Simulation summary

trigonal Ni7PdGe4 (P-3m1, No. 164) by MACE-MPA-0 (machine-learned potential) => formation energy -0.29 eV per atom